reaction MoCp(CO)* → Mo(CO)* + (Cp)* on Mo(321) by rev-vdW-DF2 (remark: this method missed its lab check; the barrier may be far too high, as the path may not begin at the reactant's lowest pose; DFT didn't follow the whole path) → activation barrier relative to the adsorbed reactant 0.86 eV